Simulation summary

According to r2SCAN with semicore states, a Ga atom (bonded to 4 O at 1.82 to 1.88 Å) in amorphous phase of InGaZnO4 (270 K/ps quench) (defect-free, quenched sample 8) (remark: such values missed their lab check; a learned potential made the glass) has a quadrupole interaction constant C_Q of the ⁷¹Ga nucleus of 15.1 MHz.